Calculated properties

Crystal	Space group	System	Functional	Remark	Result
Ta2O5 (amorphous, 4.7 surface OH per nm²)	-	N atom (in C6H18N3Ti; bonded to 2 C and Ti; accepting an H bond from O; one of 3 alike) of the adsorbed product of the step O-H* + Ti(NMe2)4 → O-Ti(NMe2)3* + HNMe2, coverage 0.79 per nm²	r2SCAN+rVV10	one small patch, and a learned potential made the glass; the surface is metastable, as it has a lower form; the product may have lower forms	d_N-C 1.46 angstrom; d_N-Ti 1.98 angstrom; hydrogen-bond distance to the H of the donor O–H group 1.82 angstrom; z − z(top heavy atom of the adsorbate-free surface) 0.2 angstrom
Hf4NiP	No. 124	r2SCAN structure	LAK + Boltzmann transport with a constant relaxation time	the same calculation in r2SCAN missed its lab check on Hall coefficients for a constant mean free path; a component's sign depends on the scattering that is assumed	ordinary low-field Hall coefficient R_H for B ∥ a at 295 K (negative for electrons) 1.38 ×10⁻¹⁰ m³/C; R_H (ordinary, B → 0, B ∥ c, T = 295 K, negative if electron-like) -5.85 ×10⁻¹⁰ m³/C; orientation-averaged normal Hall coefficient at 295 K (low field, negative for n-type conduction) -1.03 ×10⁻¹⁰ m³/C
RuO4 on Cl-terminated Si0.5Ge0.5(100)-(2×1), with one Cl per dimer atom	-	coverage 0.82 per nm², intact	rev-vdW-DF2//r2SCAN+rVV10	not checked against measurements; one random arrangement of the alloy; at best metastable, as a reacted form is lower in r2SCAN+rVV10; a bond of the surface opens	adsorbate binding energy E_b (more negative = stronger binding) -1.64 eV
splitting of an adsorbed CN species into atomic C and atomic N, both adsorbed on Mo(110)	-	-	optB88-vdW//rev-vdW-DF2	not checked against measurements	ΔE_r (each adsorbed species calculated separately) -0.52 eV
periclase (MgO)	-	Zr_Mg defect, charge +2, no free-carrier scattering	PBEsol (partly with r2SCAN force constants) + T-matrix and Boltzmann transport	the same calculation in r2SCAN missed its lab check on dopants that give free carriers; the defect's scattering is probably a little low	defect concentration for a 10% reduction in lattice thermal conductivity at room temperature 2.3e+19 per cm³; defect concentration for a 50% reduction in lattice thermal conductivity at room temperature 3.6e+20 per cm³
InGaZnO4 in a low-density amorphous state at 4.75 g/cm³	-	O atom (bonded to 1 Ga and 3 Zn at 1.84 to 2.16 Å), defect-free, quenched sample 1	LAK on r2SCAN geometries	such values missed their lab check; a learned potential made the glass	electric quadrupole coupling constant C_Q of the O-17 nucleus 3.04 MHz
heavily doped Si (Fd-3m) with Ge substituting for 0.781% of the host atoms (3.9×10²⁰ cm⁻³)	-	periodic array of neutral dopants, at the undoped r2SCAN lattice, no spin-orbit coupling	r²SCAN	not checked against measurements	conduction band velocity renormalization v/v_undoped at the nominal Fermi level for one electron per dopant (corrected for Brillouin-zone folding) 1; spectral weight of the unfolded conduction band at the level corresponding to one electron per dopant 100 %; Ge-derived fraction of the conduction band (CB) at the nominal Fermi level for one electron per impurity 0.9 %; projected weight of the undoped conduction band on the atom to be replaced, at the level one electron per dopant would reach 0.8 %
gas-phase reaction MoCl5 + SiH(NH2)3 → MoHCl4 + SiCl(NH2)3	-	second reactant: a molecular model of a hydride on nitride; surface modeled: silicon nitride	PW6B95-D3(BJ)//ωB97X-D3(BJ)	not checked against measurements	molar reaction enthalpy Δ_rH at T = 298 K -54.5 kJ/mol